Calculated properties

When Sr2MgUO6 (space group P21/c) (ion: Sr, by: vacancy) is calculated with the learned potential PET-OMat (on structures that it relaxed and DFT didn't), the activation energy for Sr vacancy hopping (machine-learned force field) is 2.87 eV and the MLIP migration energy for three-dimensional vacancy-mediated Sr diffusion is 2.88 eV.